Computed values

[DFT-PBEsol] trigonal TiNbHfN₃ (P3m1): formation energy = -1.71 eV atom⁻¹
[rSCAN] hexagonal Ge₃C (P6₃mc) (remark: doubtful: it includes the strain energy of another functional's geometry): formation energy = 0.58 eV atom⁻¹
[PBE+U] orthorhombic Al₁₀Ga₂Gd₃ (Imm2): formation energy = -0.25 eV atom⁻¹
[PBE+D3(BJ)] monoclinic NaHTi₂O₅ (Cm): formation energy = -2.44 eV atom⁻¹
[DFT-PBE] hexagonal PdCoMn₂ (P6̄m2) (remark: not the ground state): formation energy = 0.13 eV atom⁻¹
[DFT-r2SCAN] orthorhombic CrScH₂ (Pmmm) (remark: doubtful: it includes the strain energy of another functional's geometry): formation energy = -0.20 eV atom⁻¹
[AM05] hexagonal Mo₃C₂ (P6₃/mmc) (remark: doubtful: it includes the strain energy of another functional's geometry): formation energy = 0.11 eV atom⁻¹; vs observed: Mo3C2 (phase not stated): formation enthalpy -64 kJ/mol, or -0.133 eV/atom
[PW91] orthorhombic WMnC₂ (Amm2) (remark: doubtful: it includes the strain energy of another functional's geometry): formation energy = 0.63 eV atom⁻¹
[DFT-PBEsol] monoclinic CoRh (Pm): formation energy = 0.08 eV atom⁻¹
[DFT-PBE] rhombohedral Zn₃MgO₄ (R3̄m): formation energy = -1.62 eV atom⁻¹
[DFT-PBE] rhombohedral Zn₄CuO₅ (R3m): formation energy = -1.21 eV atom⁻¹
[PBE+U] orthorhombic CrCsGeO₄ (Pna2₁): formation energy = -2.07 eV atom⁻¹